Simulation summary

r2SCAN run on a-In-Sn-O with an In:Sn atomic ratio of 1:1 (remark: a learned potential made the glass) finished: In–O bond length (mean) = 2.194 Å, Sn–O bond length (mean) = 2.082 Å